First-principles data

[r²SCAN] ZrY2N3 (P-3m1): work of adhesion to Al(111) by r2SCAN = 1.09 J/m², energy of the interface with Al(111) by r2SCAN = 1.13 J/m², wetting ratio with Al(111) by r2SCAN = 0.58
[r2SCAN+rVV10] cubic K2SnCl6(100)/orthorhombic SrCO3(101) interface: work of separation = 0.357 J/m², shortest distance across = 2.67 Å, interface dipole = -0.344 eV
[HSE06 + SOC] AlN/In0.0625Al0.9375N on AlN(0001): electron barrier from the first layer into the second = -0.503 eV, calculated first layer's gap = 5.64 eV, calculated second layer's gap = 4.97 eV
[r²SCAN] TiGe2/AlGaSb2(001) Schottky contact: interface energy = 1.03 J/m²